Calculations on Co at the Σ3(111)[1-10] coherent twin boundary in fcc Ir (solute in place of Ir, solute density per area 5.21 nm⁻²) with LDA + Landauer transport (remark: the same calculation in r2SCAN missed its lab check on pure metals' clean boundaries; what a magnetic solute adds depends strongly on the functional; may not be converged) yield a spin-up channel area-specific resistance of 0.629 fΩ m² and an AR_↓ of 0.291 fΩ m².
Calculations on Mn in fcc Cu (at the Σ3 (112)[1-10] STGB) (solute in place of Cu, solute density per area 3.19 nm⁻²) with r2SCAN + Landauer transport (remark: this method missed its lab check on pure metals' clean boundaries; what a magnetic solute adds depends strongly on the functional; may not be converged) yield a spin-up channel area-specific resistance of 0.213 fΩ m² and an AR_↓ of 0.562 fΩ m².